Computed values

At the transition-state theory on r2SCAN+rVV10 level, the reaction O-Mn(EtCp)* + N2H4 → O-Mn(NHNH2)* + EtCpH (co-reactant's ligand exchange; following O-H* + Mn(EtCp)2 → O-Mn(EtCp)* + EtCpH; the grafted Mn is bonded to one O and one OH of the surface) on OH-terminated α-cristobalite SiO2(101), 4.9 single SiOH/nm² (surface cell area 1.63 nm²) (remark: this method missed its lab check on barriers; the products lie above the transition state) shows a log10 of the rate of crossing the barrier in s⁻¹ (from the gas at 1 Torr, per free site, 200 °C) of 1.0, a log10 of the rate of crossing the barrier in s⁻¹ (from the gas at 1 Torr, per free site, 300 °C) of 0.9, a log10 of the rate of crossing the barrier in s⁻¹ (from the gas at 1 Torr, per free site, 400 °C) of 0.9, a log10 of the rate constant of crossing the barrier in s⁻¹ (from the adsorbed state, 100 °C) of 0.6, a log10 of the rate constant of crossing the barrier in s⁻¹ (from the adsorbed state, 200 °C) of 3.1 and a log10 of the rate constant of crossing the barrier in s⁻¹ (from the adsorbed state, 300 °C) of 4.7.